DFT results

HSE06 hybrid DFT gives Al<sub>7</sub>InAs<sub>7</sub>P in Cm, no. 8 a volume per atom of 23.1 Å3/atom.
DFT (PBEsol) predicts that Al<sub>3</sub>Co<sub>4</sub>Ge in P4/mmm, no. 123 (at 10 GPa) has a volume per atom of 10.9 Å3/atom.